DFT results

RPBE on r2SCAN geometries run on Ta in Im-3m, Ru_Ta at the (112) CTB, after a lateral shift from the ideal structure (remark: not checked against measurements) finished: segregation energy at the site closest to the fault plane (negative = bound) = 0.243 eV, segregation energy at the lowest-energy site near the fault (negative = bound) = 0.080 eV
rev-vdW-DF2 run on unmodified AlN (10-10) surface, ordered monolayer of the thiol C8H18S (R-SH → RS* + H*, R = octyl, H* on a surface anion) (remark: not checked against measurements; a small difference, which magnifies errors) finished: energy change per molecule added on taking the packing density from 2.59 to 3.24 per nm² (negative if energy is released) = -3.8 eV, energy change per molecule added on taking the packing density from 3.24 to 4.32 per nm² (negative if energy is released) = -3.2 eV
r2SCAN+rVV10 run on Mn_5 on single-layer WS2, lowest-lying isomer found, unreacted with the support (remark: this method missed its lab check) finished: energy per atom to break the cluster up completely into isolated adatoms on the surface = 0.98 eV, E_detach (one atom to an isolated adatom) = 1.23 eV, binding energy per atom relative to free atoms (positive = bound) = 1.63 eV
CCSD(T)//ωB97X-D3(BJ) run on the gas-phase dissociative electron attachment e⁻ + SF5Cl → SF4Cl + F⁻ (remark: not checked against measurements) finished: thermodynamic energy threshold E_thr at 0 K = 0.68 eV